First-principles data

## As4 Os1 Si4 in P1, #1
r2SCAN meta-GGA results
electron effective mass: 0.45 m_e

## Ca1 Np3 O12 Rb2 in C2/m, #12
r²SCAN+U results
energy above hull: 81 meV/atom
density: 5.43 g/cm³

## Ba8Pd2As in P-1
r²SCAN+rVV10 results
nearest neighbours (Ba–Pd): 3.26 Å
nearest neighbours (Ba–As): 3.34 Å

## Mo1 Ta1 W2 in Imm2, #44
r2SCAN meta-GGA results
unscreened plasma energy of free electrons: 6.73 eV
least unscreened plasma energy over polarisations: 6.45 eV
lowest plasmon: 15.39 eV
plasmonic quality −ε1/ε2 at 633 nm: 0.08
sunlight absorbed by an opaque piece: 36 %
daylight through a 10 nm film: 19 %

## C12H18Co3N4O18 in P-1
r²SCAN+U+rVV10 results
magnetisation: 0.072 T

## L21 Ni₂TaAl
r2SCAN meta-GGA results
plasma frequency: 4.17 eV
rms Fermi velocity: 4.14 ×10⁵ m/s
resistivity times mean free path: 12.0 ×10⁻¹⁶ Ω m²

## Bi1 Mg14 Sb1 in P6̄m2, #187
r2SCAN meta-GGA results
width of hyperbolic range: 0.00 eV
mean interband ε2 from 800 to 2500 nm: 76

## F6 Mg1 Os1 in R3̄, #148
r2SCAN meta-GGA results
sizes of spin moments (with spin-orbit coupling, Os): 0.96 μB
net spin moment (with spin-orbit coupling): 1.88 μB per formula unit

## VCrC2 in R-3m
r2SCAN meta-GGA results
reflectance (450 nm): 52 %
reflectance (550 nm): 60 %
reflectance (633 nm): 55 %
reflectance (650 nm): 55 %

## Zr4CrZn3 in P4/mmm
r2SCAN meta-GGA results
interband ε2 (3 eV): 18
interband ε2 (5 eV): 7.0

## Ga4 La1 Y1 in P6/mmm, #191
r2SCAN meta-GGA results
shear modulus: 60.5 GPa
Young's modulus: 144 GPa
Poisson ratio: 0.19
density: 6.28 g/cm³
hydrostatic bulk modulus: 75.8 GPa
universal anisotropy index: 0.12

## Cu1 Ga4 Ni1 in I4/mcm, #140
r2SCAN meta-GGA results
plasma frequency: 6.52 eV
rms Fermi velocity: 7.68 ×10⁵ m/s
resistivity times mean free path: 9.34 ×10⁻¹⁶ Ω m²
lowest plasma frequency: 6.51 eV
highest plasma frequency: 6.52 eV
resistivity times mean free path along best axis: 9.10 ×10⁻¹⁶ Ω m²

## Co3 Fe2 Mn1 in P4/mmm, #123
r2SCAN meta-GGA results
colour CIELAB (L*): 78
colour CIELAB (a*): 1
colour CIELAB (b*): 1
colour CIELAB (C*): 1

## Be1 Os1 Si1 in I4mm, #107
HSE06 hybrid DFT results
theoretical least direct gap: 2.37 eV
theoretical band gap with spin-orbit coupling: 1.17 eV
theoretical least direct gap with spin-orbit coupling: 2.18 eV

## Ba2 In1 O6 U1 in I4/m, #87
r²SCAN+U shifted to the HSE06 gap results
refractive index at long wavelengths: 2.00
electronic permittivity: 4.00
refractive index at 589 nm: 2.04
birefringence at long wavelengths: 0.014
birefringence at 589 nm: 0.015
Abbe number: 39

## Ni1 Y1 Zn4 in Pmma, #51
r2SCAN meta-GGA results
unscreened plasma energy of free electrons: 4.18 eV
least unscreened plasma energy over polarisations: 2.80 eV
lowest plasmon: 13.47 eV
plasmonic quality −ε1/ε2 at 633 nm: 0.18
sunlight absorbed by an opaque piece: 37 %
daylight through a 10 nm film: 26 %